Formula & Symmetry & System & Method & Remark & Result \\
\hline
ZnAsS3 & C2/m, no. 12 & +1.5% equibiaxial strain in (001) & HSE06+D3 & - & longest Zn bond length in the first coordination shell 2.604 Å; lattice strain Δd/d0 of the (001) planes -0.614 % \\
PtRhCuAl3 & I4/mmm, no. 139 & - & r2SCAN & - & mass per unit volume 9.046 g/cm³; avg. NN distance rNN 2.582 Å; lattice parameter a 4.270 Å; c 17.82 Å; avg. distance from Rh to its 8 NNs 2.610 Å; avg. distance from Pt to its 8 NNs 2.610 Å \\
Na2N2C2SO & Pm, no. 6 & - & r2SCAN+D3(BJ) & doubtful & hole eff. mass (directional harmonic avg.) 2.176 m_0 \\
delafossite PtCoO2 & - & +1.5% equibiaxial strain in (10-10) & PBEsol & doubtful: the average over energy may be far from the value at the Fermi level itself, and can even change the other way & near-Fermi-level density of states (DOS, window half-width ≈ 0.2 eV) 0.216 states/eV per atom \\
Pb3Bi2Te6 & R-3m, no. 166 & - & r2SCAN+rVV10 & - & frequency of the lowest Γ-point optical mode (negative values denote imaginary frequencies) 20.27 cm-1 \\
PtAl4 & R-3m, no. 166 & in the NiAl4 lattice & HISS & - & near-Fermi-level density of states (DOS, window half-width ≈ 0.2 eV) 0.254 states/eV per atom \\
C54 RuAl2 & - & [010] axis strained uniaxially by +0.75% & PBEsol & without LO-TO splitting & highest Γ-point phonon frequency 471 cm-1 \\
ZrTi2N3 & P4/mmm & - & PBEsol+DMFT & - & maximum long-time d-shell magnetic moment in the paramagnetic phase 0.173 Bohr magnetons; max. d-shell μ_inst 1.482 Bohr magnetons; effective mass enhancement 1.185 \\
CuBi3O6 & P2/m, no. 10 & - & MACE-MPA-0 (machine-learned potential) & - & frequency of the lowest Γ-point optical mode (negative values denote imaginary frequencies) 49.90 cm-1 \\
cubic manganese hexafluorozirconate & Fm-3m, no. 225 & -0.5% equibiaxial strain in (001) & HSE06 & without LO-TO splitting & highest Γ-point phonon frequency 650 cm-1 \\
CsRbTe2 & Pmc21 & -1% biaxial strain in the (001) plane & PET-OMat-S+D3(BJ) (machine-learned potential) & - & volume per atom 41 Å^3/atom \\
Li5PO & P4/mmm & - & HSE06 & - & calculated direct band gap 2.142 eV; hole eff. mass (directional harmonic avg.) 0.376 m_0 \\